{"compound": "Nb3Ga2", "space_group": "P4/mbm", "method": "PBEsol, fully quasi-harmonic", "PBEsol orientation-averaged coefficient of linear thermal expansion α at 300 K in the full quasiharmonic approximation [ppm/°C]": 7.4}